Calculated properties

formula	case	functional	remark	result
BBB* → B2* + B* on the Si-terminated NbSi2(10-12) surface	-	RPBE//rev-vdW-DF2	the surface itself rearranges; the saddle has no imaginary mode on a rigid slab	activation energy from the adsorbed reactant 0.44 eV
CHNH_ads → HCN_ads + H_ads on aluminum-terminated theta-phase CuAl2(001)	-	rev-vdW-DF2	this method missed its lab check	activation energy from the adsorbed reactant 1.65 eV
reaction MoH(Cp)* → MoH* + (Cp)* on Mo(110)	-	optB88-vdW//rev-vdW-DF2	the same calculation in rev-vdW-DF2 missed its lab check	activation energy from the adsorbed reactant 0.37 eV
surface reaction CH2_ads → CH_ads + H_ads on single-crystal Ir(211)	-	RPBE//rev-vdW-DF2	-	activation energy from the adsorbed reactant 0.56 eV
the reaction Ti(HBr)NBr2* → TiNBr2* + HBr* on N/Ti-terminated TiN(100)	-	optB88-vdW//rev-vdW-DF2	the same calculation in rev-vdW-DF2 missed its lab check; a bond is so stretched that an adsorbate may be little more than its pieces; freeing the products takes more than this barrier; a reactant or product has no intact minimum	activation energy from the adsorbed reactant 0.03 eV
dissociation of Ta((CH3)3CNH2)(NH)* into Ta(NH)* and (CH3)3CNH2* on N-terminated ε-TaN(10-11)	-	rev-vdW-DF2	this method missed its lab check; the barrier may be far too high, as the path may not begin at the reactant's lowest pose	activation energy from the adsorbed reactant 1.40 eV
the reaction SiH3CH3* → SiH2CH3* + H* on Si-terminated Mo3Si(110)	-	RPBE//rev-vdW-DF2	-	activation energy from the adsorbed reactant 0.31 eV; apparent activation energy relative to the gas-phase reactant -0.44 eV
reaction chain-C6* → 2 CCC* on Al/Rh-terminated RhAl(110)	chain-C6: a chain of bare carbon atoms	optB88-vdW//rev-vdW-DF2	the same calculation in rev-vdW-DF2 missed its lab check; a much lower path may exist	activation energy from the adsorbed reactant 2.27 eV